Compound	Symmetry	Case	Functional	Result
MnCoCdSi	P4mm, tetragonal	+2.4% (100) biaxial strain	PBEsol	unit-cell edge length c 7.029 Å; crystallographic density Dx 7.893 g cm⁻³; mean nearest-neighbour (NN) spacing 2.454 Å; d_min(Co–first shell) 2.306 Å; maximum distance from Co to its first-shell neighbors 2.306 Å; ε⊥ (normal to the (100) plane) -1.293 %
HfCuGa2	Cmcm, orthorhombic	at 8 GPa	r2SCAN+D3(BJ)	calculated electronic band gap 0.00 eV
Cr6FePt5	Immm, orthorhombic	-	PBEsol+DMFT	calculated electronic band gap 0.00 eV
TaSi4C5	P3m1, trigonal	-	PBEsol	electronic DOS in a window of about ±0.2 eV centered on the Fermi energy 0.282 states/eV per atom